Simulation summary

When the reaction [C6H17N2Si]* + Hf(NEtMe)4 → NEtMe* + [C6H17N2Si]Hf(NEtMe)3* (Hf(NEtMe)4 = tetrakis(ethylmethylamido)hafnium) at a full inhibitor layer of bis(dimethylamino)dimethylsilane (bound by SiMe2(NMe2)2 → SiC6H17N2* + ½ H2; 1.9 per nm²) on bare Ru(0001) (1.57 nm² cell, gas at 10 Pa) is calculated with transition-state theory on r2SCAN+rVV10 (remark: not checked against measurements; from a constrained structure, not a true saddle; the final products' energy is unknown; with estimated vibrations), the lg(r_net / s⁻¹) per site, competing pathways excluded, T = 150 °C is -34.2, the lg(r_net / s⁻¹) per site, competing pathways excluded, T = 250 °C is -29.0 and the lg(r_net / s⁻¹) per site, competing pathways excluded, T = 350 °C is -25.4.
We ran transition-state theory on rev-vdW-DF2//r2SCAN+rVV10 on the reaction [C5H13O2Si]* + Mo(CO)6 → [C5H13O2Si]Mo(CO)5* + CO at a full inhibitor layer of trimethoxy(propyl)silane (bound by Si(nPr)(OMe)3 + H* → SiC5H13O2* + CH4O; 2.8 per nm²) on amorphous SiO2 with 4.1 OH per nm² (1.45 nm² cell, gas at 10 Pa) (remark: not checked against measurements; one patch of a glass that a learned potential made; the slab has a lower form; with estimated vibrations) and found that its lg(r_net / s⁻¹) per site, competing pathways excluded, T = 150 °C is -16.4, its lg(r_net / s⁻¹) per site, competing pathways excluded, T = 250 °C is -13.3 and its lg(r_net / s⁻¹) per site, competing pathways excluded, T = 350 °C is -11.2.